First-principles data

LuNi (Pnma), crystal structure from r²SCAN, cell edges b, c, a in order of increasing length
functional: HSE06 + Boltzmann transport with a constant relaxation time
remark: the same calculation in r2SCAN missed its lab check on Hall coefficients for a constant mean free path; a component's sign depends on the scattering that is assumed; so anisotropic that a polycrystal's value can lie far from the mean
ordinary Hall coefficient for B ∥ a and ωcτ ≪ 1 at 295 K (RH < 0 for electrons): 1.05 ×10⁻¹⁰ m³/C
ordinary RH at 295 K (H ∥ b, low-field limit, negative if electron-like): -0.521 ×10⁻¹⁰ m³/C
ordinary Hall coefficient R0 in the low-field limit (T = 295 K, H ∥ c, negative for electrons): 1.75 ×10⁻¹⁰ m³/C
ordinary Hall effect (OHE) coefficient averaged over orientations at 295 K (weak field, negative for electrons): 0.758 ×10⁻¹⁰ m³/C

HfNi2Si2 (I4/mmm), r2SCAN structure
functional: r²SCAN + Boltzmann transport with a constant relaxation time
remark: this method missed its lab check on Hall coefficients for a constant mean free path
ordinary Hall coefficient for B ∥ a and ωcτ ≪ 1 at 295 K (RH < 0 for electrons): 1.24 ×10⁻¹⁰ m³/C
ordinary Hall coefficient R0 in the low-field limit (T = 295 K, H ∥ c, negative for electrons): 0.353 ×10⁻¹⁰ m³/C
ordinary Hall effect (OHE) coefficient averaged over orientations at 295 K (weak field, negative for electrons): 0.947 ×10⁻¹⁰ m³/C

LuPtAl (Pnma), crystal structure from r2SCAN, cell edges b, a, c in order of increasing length
functional: r²SCAN + spin-orbit coupling + Boltzmann transport with a constant relaxation time
remark: the same calculation in r2SCAN missed its lab check on Hall coefficients for a constant mean free path; the mean Hall coefficient's sign depends on the scattering that is assumed
ordinary Hall coefficient for B ∥ a and ωcτ ≪ 1 at 295 K (RH < 0 for electrons): 3.40 ×10⁻¹⁰ m³/C
ordinary RH at 295 K (H ∥ b, low-field limit, negative if electron-like): 4.51 ×10⁻¹⁰ m³/C
ordinary Hall coefficient R0 in the low-field limit (T = 295 K, H ∥ c, negative for electrons): 3.62 ×10⁻¹⁰ m³/C
ordinary Hall effect (OHE) coefficient averaged over orientations at 295 K (weak field, negative for electrons): 3.85 ×10⁻¹⁰ m³/C

L12 Pt₃Sn, r2SCAN-relaxed structure
functional: LAK + Boltzmann transport with a constant mean free path
remark: the same calculation in r2SCAN missed its lab check; the lattice has imaginary phonons at 295 K in one or more functionals; the mean Hall coefficient's sign depends on the scattering that is assumed
ordinary RH at 295 K (low-field limit, negative if electron-like): 3.10 ×10⁻¹⁰ m³/C

NbPdSi (Pnma), r2SCAN structure, axes b < a < c
functional: LAK + Boltzmann transport with a constant mean free path
remark: the same calculation in r2SCAN missed its lab check
ordinary Hall coefficient for B ∥ a and ωcτ ≪ 1 at 295 K (RH < 0 for electrons): -2.67 ×10⁻¹⁰ m³/C
ordinary RH at 295 K (H ∥ b, low-field limit, negative if electron-like): -3.75 ×10⁻¹⁰ m³/C
ordinary Hall coefficient R0 in the low-field limit (T = 295 K, H ∥ c, negative for electrons): -1.96 ×10⁻¹⁰ m³/C
ordinary Hall effect (OHE) coefficient averaged over orientations at 295 K (weak field, negative for electrons): -2.79 ×10⁻¹⁰ m³/C

CrB-type TaB, crystal structure from r2SCAN, cell edges c, a, b in order of increasing length
functional: PBEsol + Boltzmann transport with a constant mean free path
remark: the same calculation in r2SCAN missed its lab check
ordinary Hall coefficient for B ∥ a and ωcτ ≪ 1 at 295 K (RH < 0 for electrons): -5.42 ×10⁻¹⁰ m³/C
ordinary RH at 295 K (H ∥ b, low-field limit, negative if electron-like): -3.99 ×10⁻¹⁰ m³/C
ordinary Hall coefficient R0 in the low-field limit (T = 295 K, H ∥ c, negative for electrons): -8.55 ×10⁻¹⁰ m³/C
ordinary Hall effect (OHE) coefficient averaged over orientations at 295 K (weak field, negative for electrons): -5.99 ×10⁻¹⁰ m³/C

NiAs-type PtSb, r2SCAN-relaxed structure
functional: LAK + Boltzmann transport with a constant mean free path
remark: the same calculation in r2SCAN missed its lab check
ordinary Hall coefficient for B ∥ a and ωcτ ≪ 1 at 295 K (RH < 0 for electrons): -1.08 ×10⁻¹⁰ m³/C
ordinary Hall coefficient R0 in the low-field limit (T = 295 K, H ∥ c, negative for electrons): -2.52 ×10⁻¹⁰ m³/C
ordinary Hall effect (OHE) coefficient averaged over orientations at 295 K (weak field, negative for electrons): -1.56 ×10⁻¹⁰ m³/C

half-Heusler MgNiSb, r2SCAN-relaxed structure
functional: PBEsol + Boltzmann transport with a constant relaxation time
remark: the same calculation in r2SCAN missed its lab check on Hall coefficients for a constant mean free path
ordinary RH at 295 K (low-field limit, negative if electron-like): 1.63 ×10⁻¹⁰ m³/C

moncheite (PtTe₂), r2SCAN-relaxed structure
functional: r²SCAN + spin-orbit coupling + Boltzmann transport with a constant mean free path
remark: the same calculation in r2SCAN missed its lab check; without dispersion, so weakly bound layers or chains may lie too far apart
ordinary Hall coefficient for B ∥ a and ωcτ ≪ 1 at 295 K (RH < 0 for electrons): -11.4 ×10⁻¹⁰ m³/C
ordinary Hall coefficient R0 in the low-field limit (T = 295 K, H ∥ c, negative for electrons): -7.13 ×10⁻¹⁰ m³/C
ordinary Hall effect (OHE) coefficient averaged over orientations at 295 K (weak field, negative for electrons): -9.98 ×10⁻¹⁰ m³/C

Pd5CdAs (P4/mmm), r2SCAN structure
functional: r²SCAN + Boltzmann transport with a constant relaxation time
remark: this method missed its lab check on Hall coefficients for a constant mean free path; a component's sign depends on the scattering that is assumed
ordinary Hall coefficient for B ∥ a and ωcτ ≪ 1 at 295 K (RH < 0 for electrons): 1.44 ×10⁻¹⁰ m³/C
ordinary Hall coefficient R0 in the low-field limit (T = 295 K, H ∥ c, negative for electrons): -1.31 ×10⁻¹⁰ m³/C
ordinary Hall effect (OHE) coefficient averaged over orientations at 295 K (weak field, negative for electrons): 0.522 ×10⁻¹⁰ m³/C

antiperovskite Y₃TlC, r2SCAN-relaxed structure
functional: PBEsol + Boltzmann transport with a constant relaxation time
remark: the same calculation in r2SCAN missed its lab check on Hall coefficients for a constant mean free path; its Fermi surface is small, so slight doping could change this greatly
ordinary RH at 295 K (low-field limit, negative if electron-like): -468 ×10⁻¹⁰ m³/C

Td-NbIrTe4 (Pmn21), r2SCAN structure, axes a < b < c
functional: r²SCAN + spin-orbit coupling + Boltzmann transport with a constant relaxation time
remark: the same calculation in r2SCAN missed its lab check on Hall coefficients for a constant mean free path; without dispersion, so weakly bound layers or chains may lie too far apart; its Fermi surface is small, so slight doping could change this greatly; so anisotropic that a polycrystal's value can lie far from the mean
ordinary Hall coefficient for B ∥ a and ωcτ ≪ 1 at 295 K (RH < 0 for electrons): 290 ×10⁻¹⁰ m³/C
ordinary RH at 295 K (H ∥ b, low-field limit, negative if electron-like): 133 ×10⁻¹⁰ m³/C
ordinary Hall coefficient R0 in the low-field limit (T = 295 K, H ∥ c, negative for electrons): -121 ×10⁻¹⁰ m³/C
ordinary Hall effect (OHE) coefficient averaged over orientations at 295 K (weak field, negative for electrons): 101 ×10⁻¹⁰ m³/C

Pd₅Al₃ (Pbam), crystal structure from r2SCAN, cell edges c, a, b in order of increasing length
functional: PBEsol + Boltzmann transport with a constant relaxation time
remark: the same calculation in r2SCAN missed its lab check on Hall coefficients for a constant mean free path; a component's sign depends on the scattering that is assumed
ordinary Hall coefficient for B ∥ a and ωcτ ≪ 1 at 295 K (RH < 0 for electrons): 0.168 ×10⁻¹⁰ m³/C
ordinary RH at 295 K (H ∥ b, low-field limit, negative if electron-like): -1.27 ×10⁻¹⁰ m³/C
ordinary Hall coefficient R0 in the low-field limit (T = 295 K, H ∥ c, negative for electrons): -3.48 ×10⁻¹⁰ m³/C
ordinary Hall effect (OHE) coefficient averaged over orientations at 295 K (weak field, negative for electrons): -1.53 ×10⁻¹⁰ m³/C

Rb₅Cd₂Tl₁₁ (Amm2), structure optimized with r2SCAN, axes chosen so that b > c > a
functional: r²SCAN + spin-orbit coupling + Boltzmann transport with a constant relaxation time
remark: the same calculation in r2SCAN missed its lab check on Hall coefficients for a constant mean free path; may not be converged; so anisotropic that a polycrystal's value can lie far from the mean
ordinary Hall coefficient for B ∥ a and ωcτ ≪ 1 at 295 K (RH < 0 for electrons): 136 ×10⁻¹⁰ m³/C
ordinary RH at 295 K (H ∥ b, low-field limit, negative if electron-like): 61.1 ×10⁻¹⁰ m³/C
ordinary Hall coefficient R0 in the low-field limit (T = 295 K, H ∥ c, negative for electrons): 92.2 ×10⁻¹⁰ m³/C
ordinary Hall effect (OHE) coefficient averaged over orientations at 295 K (weak field, negative for electrons): 96.5 ×10⁻¹⁰ m³/C

ZrNiGa (P6̄2m), r2SCAN-relaxed structure
functional: r²SCAN + spin-orbit coupling + Boltzmann transport with a constant mean free path
remark: the same calculation in r2SCAN missed its lab check; so anisotropic that a polycrystal's value can lie far from the mean; numerically unsure, as it hardly conducts in one direction
ordinary Hall coefficient for B ∥ a and ωcτ ≪ 1 at 295 K (RH < 0 for electrons): -0.567 ×10⁻¹⁰ m³/C
ordinary Hall coefficient R0 in the low-field limit (T = 295 K, H ∥ c, negative for electrons): 47.8 ×10⁻¹⁰ m³/C
ordinary Hall effect (OHE) coefficient averaged over orientations at 295 K (weak field, negative for electrons): 15.6 ×10⁻¹⁰ m³/C

HfNiGa (P6̄2m), r2SCAN-relaxed structure
functional: r²SCAN + Boltzmann transport with a constant relaxation time
remark: this method missed its lab check on Hall coefficients for a constant mean free path; may not be converged; so anisotropic that a polycrystal's value can lie far from the mean; numerically unsure, as it hardly conducts in one direction
ordinary Hall coefficient for B ∥ a and ωcτ ≪ 1 at 295 K (RH < 0 for electrons): 0.674 ×10⁻¹⁰ m³/C
ordinary Hall coefficient R0 in the low-field limit (T = 295 K, H ∥ c, negative for electrons): 6.23 ×10⁻¹⁰ m³/C
ordinary Hall effect (OHE) coefficient averaged over orientations at 295 K (weak field, negative for electrons): 2.53 ×10⁻¹⁰ m³/C

La₄MgIr (F4̄3m), r2SCAN-relaxed structure
functional: LAK + Boltzmann transport with a constant mean free path
remark: the same calculation in r2SCAN missed its lab check
ordinary RH at 295 K (low-field limit, negative if electron-like): -1.67 ×10⁻¹⁰ m³/C

B2 HfOs, r2SCAN-relaxed structure
functional: HSE06 + Boltzmann transport with a constant relaxation time
remark: the same calculation in r2SCAN missed its lab check on Hall coefficients for a constant mean free path
ordinary RH at 295 K (low-field limit, negative if electron-like): 9.88 ×10⁻¹⁰ m³/C

Y5Ge4 (Cmce), r2SCAN structure, axes b < c < a
functional: HSE06 + Boltzmann transport with a constant mean free path
remark: the same calculation in r2SCAN missed its lab check; so anisotropic that a polycrystal's value can lie far from the mean
ordinary Hall coefficient for B ∥ a and ωcτ ≪ 1 at 295 K (RH < 0 for electrons): 13.3 ×10⁻¹⁰ m³/C
ordinary RH at 295 K (H ∥ b, low-field limit, negative if electron-like): 5.95 ×10⁻¹⁰ m³/C
ordinary Hall coefficient R0 in the low-field limit (T = 295 K, H ∥ c, negative for electrons): 0.588 ×10⁻¹⁰ m³/C
ordinary Hall effect (OHE) coefficient averaged over orientations at 295 K (weak field, negative for electrons): 6.60 ×10⁻¹⁰ m³/C

shandite (Ni₃Pb₂S₂), r2SCAN-relaxed structure
functional: HSE06 + Boltzmann transport with a constant mean free path
remark: the same calculation in r2SCAN missed its lab check
ordinary Hall coefficient for B ∥ a and ωcτ ≪ 1 at 295 K (RH < 0 for electrons): -1.18 ×10⁻¹⁰ m³/C
ordinary Hall coefficient R0 in the low-field limit (T = 295 K, H ∥ c, negative for electrons): -4.93 ×10⁻¹⁰ m³/C
ordinary Hall effect (OHE) coefficient averaged over orientations at 295 K (weak field, negative for electrons): -2.43 ×10⁻¹⁰ m³/C

La₂Cu₂In (P4/mbm), r2SCAN-relaxed structure
functional: r²SCAN + Boltzmann transport with a constant relaxation time
remark: this method missed its lab check on Hall coefficients for a constant mean free path; the mean Hall coefficient's sign depends on the scattering that is assumed
ordinary Hall coefficient for B ∥ a and ωcτ ≪ 1 at 295 K (RH < 0 for electrons): -1.45 ×10⁻¹⁰ m³/C
ordinary Hall coefficient R0 in the low-field limit (T = 295 K, H ∥ c, negative for electrons): -0.758 ×10⁻¹⁰ m³/C
ordinary Hall effect (OHE) coefficient averaged over orientations at 295 K (weak field, negative for electrons): -1.22 ×10⁻¹⁰ m³/C

MoCo₂B₄ (Immm), r2SCAN-relaxed structure, a < b < c
functional: LAK + Boltzmann transport with a constant mean free path
remark: the same calculation in r2SCAN missed its lab check; a component's sign depends on the scattering that is assumed
ordinary Hall coefficient for B ∥ a and ωcτ ≪ 1 at 295 K (RH < 0 for electrons): -0.974 ×10⁻¹⁰ m³/C
ordinary RH at 295 K (H ∥ b, low-field limit, negative if electron-like): -2.19 ×10⁻¹⁰ m³/C
ordinary Hall coefficient R0 in the low-field limit (T = 295 K, H ∥ c, negative for electrons): -0.913 ×10⁻¹⁰ m³/C
ordinary Hall effect (OHE) coefficient averaged over orientations at 295 K (weak field, negative for electrons): -1.36 ×10⁻¹⁰ m³/C

HfRh3B (Pm-3m), r2SCAN structure
functional: HSE06 + Boltzmann transport with a constant relaxation time
remark: the same calculation in r2SCAN missed its lab check on Hall coefficients for a constant mean free path; its Fermi surface is small, so slight doping could change this greatly; it has a gap, or nearly one, in some functional, so may be no metal; the mean Hall coefficient's sign depends on the scattering that is assumed
ordinary RH at 295 K (low-field limit, negative if electron-like): -347 ×10⁻¹⁰ m³/C

ZrRe₂ (P6₃/mmc), r2SCAN-relaxed structure
functional: HSE06 + Boltzmann transport with a constant mean free path
remark: the same calculation in r2SCAN missed its lab check
ordinary Hall coefficient for B ∥ a and ωcτ ≪ 1 at 295 K (RH < 0 for electrons): -0.827 ×10⁻¹⁰ m³/C
ordinary Hall coefficient R0 in the low-field limit (T = 295 K, H ∥ c, negative for electrons): 3.54 ×10⁻¹⁰ m³/C
ordinary Hall effect (OHE) coefficient averaged over orientations at 295 K (weak field, negative for electrons): 0.630 ×10⁻¹⁰ m³/C